rocksalt HgS (No. 225) by DFT-PBE (remark: doubtful: it includes the strain energy of another functional's geometry) → E − EZB 181.1 meV per atom